[DFT (r2SCAN)] Sc4Se3S2 [No. 12]: width of the transparency window above the lowest plasmon = 0.00 eV, energy width of the hyperbolic regime = 0.00 eV, chroma C* = 20, CIELAB L* = 43.9, CIELAB red–green component = 0.00, CIE b* = -20
[DFT (r2SCAN)] Y2SbTe [No. 166]: width of the transparency window above the lowest plasmon = 0.09 eV, energy width of the hyperbolic regime = 0.00 eV, chroma C* = 6, CIELAB L* = 61, CIELAB red–green component = -3, CIE b* = -6
[DFT (r2SCAN)] Nd2KS3 [No. 194]: width of the transparency window above the lowest plasmon = 0.16 eV, energy width of the hyperbolic regime = 1.00 eV, chroma C* = 24, CIELAB L* = 53, CIELAB red–green component = 14, CIE b* = 20
[r2SCAN+rVV10] Sn4Se4Br [No. 87]: width of the transparency window above the lowest plasmon = 0.00 eV, energy width of the hyperbolic regime = 0.18 eV, chroma C* = 3, CIELAB L* = 76, CIELAB red–green component = -1, CIE b* = -3